Computed values

We ran PET-MAD-S 1.6 (machine-learned potential) on BeZn3Se2Te2 (Pmm2) and found that its volume per atom is 24.1 A^3/atom.
We ran HSE06 hybrid DFT on SrCu2O3 (Cmmm) and found that its volume per atom is 13.3 A^3/atom.